First-principles data

formula, case, functional, remark, result
"scandium-doped Hf₀.₅Zr₀.₅O₂ in the polar Pca2_1 phase, Sc on 12.5% of cation sites with compensating V_O on 3.12% of O sites", "(001) film, +2% biaxial strain, one Hf₁₄Zr₁₄Sc₄O₆₂ SQS, lowest-barrier unconstrained switching path found, 32 f.u.", HSE06 on r2SCAN+rVV10 geometries, not checked against measurements, switching barrier 18.4 meV per formula unit
α-cristobalite SiO₂(101) surface with 4.9 single silanols/nm², "etch step (*NH)SiF2(CH3) + HF(g) + NH3(g) → *NH2 + NH3(g) + SiF3(CH3)(g) (HF breaking the last Si-N back bond, with NH3 as the proton's relay), supercell cross-section 1.63 nm²", HSE06-D3(BJ)//r2SCAN+rVV10 with a CCSD(T) cluster correction, not checked against measurements, "reaction energy (from the separated reactants to the separated products) -0.43 eV; reaction energy (from the separated reactants to the adsorbed products, before desorption) -1.20 eV"